| Crystal | Space group | Case | Method | Remark | Equilibrium activation energy for diffusion by the Nb vacancy mechanism, relative to its most stable site (Nb-rich limit) [eV] | Equilibrium activation energy Q for diffusion via Nb vacancies in the N-rich limit, measured from its lowest-energy site [eV] |
|---|---|---|---|---|---|---|
| tetragonal niobium nitride Nb$_{4}$N$_{3}$ | I4/mmm | Fe in solid solution, element-rich limits at μ$_{i}$ = μ$_{i}$(pure element) or where a vacancy formation energy reaches zero, other compounds neglected | PBEsol on r2SCAN geometries | the same calculation in r2SCAN missed its lab check | 5.35 | 3.32 |